First-principles data

We ran r2SCAN+rVV10 on BaS (100) covered by HfSiS (001) and found that its closest atomic contact across the interface is 3.30 Å and its interface dipole is 0.572 eV.

We ran r2SCAN+rVV10 on RuGa2 (111) covered by hexagonal NbN (10-11) and found that its closest atomic contact across the interface is 2.04 Å and its interface dipole is -0.600 eV.

We ran r2SCAN+rVV10 on TlAgTe (100) covered by Ta2C (10-10) and found that its closest atomic contact across the interface is 2.31 Å and its interface dipole is -0.0900 eV.

We ran r2SCAN+rVV10 on KZnF3 (100) covered by In (101) and found that its closest atomic contact across the interface is 2.69 Å and its interface dipole is -0.160 eV.

When Fm-3m Al(100) on P-4m2 InGaAs2(112) [zincblende (110)] is calculated with r2SCAN+rVV10, the closest atomic contact across the interface is 2.48 Å and the interface dipole is -0.0303 eV.

When BaS (100) covered by ZrRu (110), lattice match 2 is calculated with r2SCAN+rVV10, the closest atomic contact across the interface is 2.47 Å and the interface dipole is 2.35 eV.

We ran r2SCAN+rVV10 on BaBr2 (100) covered by Al (111), lattice match 2 and found that its closest atomic contact across the interface is 2.80 Å and its interface dipole is -0.104 eV.

We ran r2SCAN+rVV10 on MgO (100) covered by Cr (100) and found that its closest atomic contact across the interface is 2.09 Å and its interface dipole is 2.49 eV.

When InF3 (0001) covered by hexagonal Co (0001) is calculated with r2SCAN+rVV10, the closest atomic contact across the interface is 2.01 Å and the interface dipole is -0.747 eV.

We ran r2SCAN+rVV10 on MgCl2 (0001) covered by YH2 (111) and found that its closest atomic contact across the interface is 3.11 Å and its interface dipole is 0.796 eV.

When monoclinic ZrO2 (11-1) covered by ZrB2 (10-11) is calculated with r2SCAN+rVV10, the closest atomic contact across the interface is 1.46 Å and the interface dipole is -0.0754 eV.

When SrS (100) covered by In (110) is calculated with r2SCAN+rVV10, the closest atomic contact across the interface is 2.79 Å and the interface dipole is 1.05 eV.

We ran r2SCAN+rVV10 on ZrSiO4 (110) covered by RuO2 (100), lattice match 2 and found that its closest atomic contact across the interface is 2.03 Å and its interface dipole is -0.339 eV.

When In2O3 (110) covered by WC (10-10) is calculated with r2SCAN+rVV10, the closest atomic contact across the interface is 1.38 Å and the interface dipole is 1.29 eV.

When MgBe2N2 (0001) covered by Ga (100) is calculated with r2SCAN+rVV10, the closest atomic contact across the interface is 2.17 Å and the interface dipole is 0.728 eV.

When Ba3V2O8 (0001) covered by TiGe2 (010) is calculated with r2SCAN+rVV10, the closest atomic contact across the interface is 3.32 Å and the interface dipole is 1.23 eV.